First-principles data

Formula, Symmetry, Method, Density of states within about 0.4 eV of the Fermi level [states/eV per atom]
L12 TiPt3, Pm-3m, DFT-r2SCAN, 0.648